First-principles data

We ran r2SCAN+rVV10 on a surface Cu atom (bonded to 9 Cu, and to In of the adsorbate; level with the adsorbate-free surface's top heavy atom; one of 3 alike) beside reacted InCl3 (split into ClIn (on Cu) and 2 × Cl (on Cu)) on clean (111) surface of copper (adsorption density 1.14 nm⁻²) (remark: other products may be lower) and found that its Cu-Cu bond length (min) is 2.47 Å, its d_max(Cu–Cu) is 2.56 Å and its bond length between surface Cu and adsorbate In is 2.58 Å.